First-principles data

gas-phase reaction Ge(NMe2)2 → Ge(NMe2) + NMe2
functional: PBE0-D3(BJ)
d_reactant(Ge-N), leaving ligand: 1.842 Å
total Wiberg-Mayer bond index to the leaving ligand: 1.06
k_rel (relaxed force constant) of the bond undergoing dissociation: 324 N/m
Bader charge of the leaving ligand in the reactant: -0.53 e
vertical bond dissociation energy, electronic energy only: 291 kJ/mol